DFT results

## product complex for the gas-phase protonolysis reaction Co(CH2CHCH2)(CO)3 + H2O2 → Co(OOH)(CO)3 + CH3CHCH2, spin multiplicity 1
ωB97X-D3(BJ) results
Co-C distance (bond that the reaction breaks): 2.09 Å
Co-C Mayer bond order (bond that the reaction breaks): 1.15
H-O distance (bond that the reaction breaks): 4.69 Å
H-O Mayer bond order (bond that the reaction breaks): 0.00
Co-O distance (bond that the reaction forms): 1.90 Å
Co-O Mayer bond order (bond that the reaction forms): 0.84

## transition structure for formation of CoCl(CO)3 and SiCl3CH2CHCH2 via gas-phase ligand exchange of Co(CH2CHCH2)(CO)3 with SiCl4, elementary reaction 1 of 2 in the spin-singlet route
ωB97X-D3(BJ) results
Co-C distance (bond that the reaction breaks): 2.04 Å
Co-C Mayer bond order (bond that the reaction breaks): 0.99
Si-Cl distance (bond that the reaction breaks): 2.15 Å
Si-Cl Mayer bond order (bond that the reaction breaks): 0.87
Co-Cl distance (bond that the reaction forms): 2.28 Å
Co-Cl Mayer bond order (bond that the reaction forms): 0.52